DFT results

r2SCAN on HSE06 geometries gives the Re_Si defect in β-trisilicon tetranitride (charge +1, spin 1, about Cs symmetry, nucleus: Si with 4 N at 1.71 to 1.76 Å, 2.93 Å from the atom with the most spin) a spin density integrated over the atom's Voronoi cell of 0.013 electrons.
r2SCAN on HSE06 geometries predicts that W on Hf's site next to Y on Zr's site in HfZrO4 in Pc (polar orthorhombic phase, Hf and Zr in alternate (001) planes, charge -1, spin 1, about C1 symmetry, nucleus: Hf with 7 O at 2.05 to 2.24 Å, 3.52 Å from the atom with the most spin) has a spin density integrated over the atom's Voronoi cell of 0.004 electrons.
DD-PBE0 on HSE06 geometries predicts that Mg_Si–P_C in 4H-carborundum (4H polytype, charge 0, spin 1/2, on the quasi-cubic site of C and the quasi-cubic site of Si, about Cs symmetry, nucleus: Si with 3 C at 1.86 to 1.88 Å and 1 P at 2.15 Å, 5.21 Å from the atom with the most spin) has a spin density integrated over the atom's Voronoi cell of 0.012 electrons.
r2SCAN on HSE06 geometries predicts that Si on La's site next to a vacancy of O in hexagonal La2O3 in P-3m1 (charge +2, spin 1/2, on the O site with 6 La at a mean 2.73 Å, about Cs symmetry, nucleus: Si with 4 O at 1.65 to 1.68 Å, part of the defect, 6.0 Å from the atom with the most spin) has a spin density integrated over the atom's Voronoi cell of 0.001 electrons.
DD-PBE0 on HSE06 geometries gives Zr on Hf's site in HfO2 in Pca21 (charge -1, spin 1/2, about C1 symmetry, nucleus: Hf with 7 O at 2.04 to 2.27 Å, 3.52 Å from the atom with the most spin) (remark: the electron may be partly the host's own) a spin density integrated over the atom's Voronoi cell of 0.004 electrons.
PBEsol on HSE06 geometries gives the Cr_i defect in zinc-blende SiGe (an ordered alloy, charge +1, spin 5/2, about Td symmetry, nucleus: Si with 4 Ge at 2.40 Å, 6.07 Å from the atom with the most spin, mean of 12 alike) a spin density integrated over the atom's Voronoi cell of 0.009 electrons.
HSE06 predicts that Y_Al–O_i in α-aluminum(III) oxide in R-3c, No. 167 (charge +1, spin 1/2, about C1 symmetry, nucleus: Y with 10 O at 2.02 to 3.05 Å, part of the defect, 2.45 Å from the atom with the most spin) has a spin density integrated over the atom's Voronoi cell of -0.005 electrons, a Ns↑ − Ns↓ in the atom's PAW sphere of -0.001 electrons, an integrated p spin density inside the atomic PAW sphere of -0.005 electrons, a Nd↑ − Nd↓ in the atom's PAW sphere of -0.008 electrons and a f component of the site's PAW-sphere spin magnetisation of 0.002 electrons.
PBEsol on HSE06 geometries gives a vacancy of Ge next to interstitial F in diamond-cubic Ge in Fd-3m (at the measured lattice, charge 0, spin 1/2, about Cs symmetry, nucleus: Ge with 4 Ge at 2.45 Å, 4.0 Å from the atom with the most spin) (remark: sensitive to the k-mesh) a spin density integrated over the atom's Voronoi cell of 0.042 electrons.
PBEsol on HSE06 geometries predicts that Sn_C–Vac_C in diamond (carbon) (charge +1, spin 1/2, about C2h symmetry, nucleus: Sn with 6 C at 2.09 to 2.10 Å, part of the defect, 2.09 Å from the atom with the most spin) (remark: not a gapped ground state in this method) has a spin density integrated over the atom's Voronoi cell of 0.018 electrons.
DD-PBE0 on HSE06 geometries predicts that Au_Si–Se_Si in diamond cubic elemental silicon (charge 0, spin 1/2, about Cs symmetry, nucleus: Si with 4 Si at 2.36 to 2.37 Å, 5.9 Å from the atom with the most spin, mean of 2 alike) (remark: sensitive to the k-mesh) has a spin density integrated over the atom's Voronoi cell of 0.036 electrons.
HSE06 predicts that Nb on Zr's site next to interstitial F in monoclinic ZrO2 in P21/c (charge -1, spin 1/2, about C1 symmetry, nucleus: Zr with 7 O at 2.04 to 2.30 Å, 3.8 Å from the atom with the most spin) has a spin density integrated over the atom's Voronoi cell of 0.007 electrons, a Ns↑ − Ns↓ in the atom's PAW sphere of 0.002 electrons and a Nd↑ − Nd↓ in the atom's PAW sphere of 0.005 electrons.
HSE06 gives B_Si–N_O in hafnium(IV) silicate in I41/amd, No. 141 (charge +3, spin 1/2, about C1 symmetry, nucleus: Hf with 8 O at 2.06 to 2.59 Å, 3.37 Å from the atom with the most spin) a spin density integrated over the atom's Voronoi cell of 0.012 electrons, an integrated p spin density inside the atomic PAW sphere of 0.001 electrons and a Nd↑ − Nd↓ in the atom's PAW sphere of 0.008 electrons.